First-principles data

Ca2Ni4CuGe3 in P-4m2, no. 115, neutral nickel-on-germanium antisite defect (Ni_Ge) (4-fold site), 30-site supercell by DFT (LDA) → density of states N(E) averaged over approximately EF ± 0.4 eV 0.650 states/eV per atom